Calculated properties

optB88-vdW//rev-vdW-DF2 gives the reaction N<sub>2</sub>H<sub>4</sub>* → 2 NH<sub>2</sub>* on Ru(10-15) precovered with 1.8 (EtCp) per nm² (lateral cell area: 1.69 nm²) (remark: the same calculation in rev-vdW-DF2 missed its lab check on clean surfaces' barriers; any barrier to entering the layer is left out) an energy of the transition state relative to the gas-phase reactant of -1.27 eV.
rev-vdW-DF2 gives the surface reaction BH<sub>3</sub>* → BH<sub>2</sub>* + H* over Rh(211) in the presence of 1.7 adsorbed acac groups per nm² (1.78 nm² cell, acac: acetylacetonate) (remark: this method missed its lab check on clean surfaces' barriers; any barrier to entering the layer is left out) an energy of the transition state relative to the gas-phase reactant of -2.63 eV.
optB88-vdW//rev-vdW-DF2 gives the reaction Mo(CH2CHCH2)Cp(CO)2* → Mo(CH2CCH2)Cp(CO)2* + H* on Mo(321) precovered with 10.8 H per nm² (lateral cell area: 1.67 nm²) (remark: the same calculation in rev-vdW-DF2 missed its lab check on clean surfaces' barriers; the barrier may be too low, as DFT didn't follow the whole path; the top lies below the separated reactants or products) an energy of the transition state relative to the gas-phase reactant of -2.38 eV.
rev-vdW-DF2 predicts that H abstraction from the hfac ligand, Ir(hfac)(CO)<sub>2</sub>* → Ir(CF<sub>3</sub>C(O)CC(CF<sub>3</sub>)O)(CO)<sub>2</sub>* + H*, on Al-covered Ir(111) (11.2 nm⁻²) (1.61 nm² cell, hfac: hexafluoroacetylacetonate) (remark: this method missed its lab check on clean surfaces' barriers; the surface itself rearranges; the layer rearranges into a higher form than its reference, and a lower one may exist; the search may have missed a lower arrangement of the layer; only an estimate, as no saddle converged; further bonds break past the saddle) has an energy of the transition state relative to the gas-phase reactant of -3.36 eV.